When InAl3O6 [R3] (+0.8% biaxial strain in the (0001) plane) is calculated with PBEsol, the elastic strain energy is 1.748 meV/atom and the avg. in-plane stress (+ = tension) is 3.942 GPa.
When ferroelectric LiNbO3 (-2.4% biaxial strain in the (11-20) plane) is calculated with PET-MAD-S 1.6 (machine-learned potential), the elastic strain energy is 9.338 meV/atom and the avg. in-plane stress (+ = tension) is -6.207 GPa.
When CdMg2S3SeZn [Cm, no. 8] (-1.2% biaxial strain in the (001) plane) is calculated with SevenNet-0+D3(BJ) (machine-learned potential), the elastic strain energy is 1.088 meV/atom and the avg. in-plane stress (+ = tension) is -0.638 GPa.
When Ge3Si4Sn [Pm, no. 6] (-1.5% biaxial strain in the (100) plane) is calculated with GFN1-xTB (tight binding), the elastic strain energy is 5.546 meV/atom and the avg. in-plane stress (+ = tension) is -2.527 GPa.
We ran PET-OMat-S (machine-learned potential) on a 2D sheet of GaS (+2.4% biaxial strain in its plane) and found that its elastic strain energy is 9.753 meV/atom and its average in-plane stress (tensile positive) is 2.132 N/m.
When Ge3Si [P3m1, no. 156] (-0.5% uniaxial strain along [0001]) is calculated with PBE, the elastic strain energy is 0.280 meV/atom and the stress along the uniaxial loading direction (positive for tension) is -0.771 GPa.
We ran SevenNet-0 (machine-learned potential) on Sc2InGaO6 [P-3m1] (+2% biaxial strain in the (0001) plane) and found that its elastic strain energy is 11.25 meV/atom and its avg. in-plane stress (+ = tension) is 6.880 GPa.
When rock-salt NTi (-1.5% biaxial strain in the (001) plane) is calculated with MEAM (force field), the elastic strain energy is 9.887 meV/atom and the avg. in-plane stress (+ = tension) is -11.49 GPa.
We ran PBEsol on CuLi2NaO2 [I4mm, no. 107] (+3% biaxial strain in the (001) plane) and found that its elastic strain energy is 4.672 meV/atom and its avg. in-plane stress (+ = tension) is 2.350 GPa.
We ran PET-OMat-S (machine-learned potential) on GaO3Sc [P63/mmc, no. 194] (-1.2% biaxial strain in the (11-20) plane) and found that its elastic strain energy is 2.806 meV/atom and its avg. in-plane stress (+ = tension) is -3.257 GPa.
When Cd2SSe [P3m1, no. 156] (-1.2% biaxial strain in the (0001) plane) is calculated with MACE-MPA-0 (machine-learned potential), the elastic strain energy is 1.960 meV/atom and the avg. in-plane stress (+ = tension) is -0.936 GPa.
We ran PBEsol on a 2D sheet of GaSe (+0.8% biaxial strain in its plane) and found that its elastic strain energy is 0.910 meV/atom and its average in-plane stress (tensile positive) is 0.728 N/m.